Formula  Symmetry  Case  Functional  Remark  Result
Sr3Te2S  I4/mmm, No. 139  Te_S defect, growth conditions most conducive to defect formation  r2SCAN+rVV10 with HSE06 band edges  Its formation energy is below zero at every Fermi level, so either the crystal takes up this defect in bulk, or a competing phase that would limit it isn't listed  E_form (E_F at midgap) -0.35 eV
InTeSe3  P21/m  (100) surface, ending in Se over Te, Se and In  r2SCAN+rVV10  -  vertical relaxation of surface selenium (negative towards the centre of the slab) 0.53 angstrom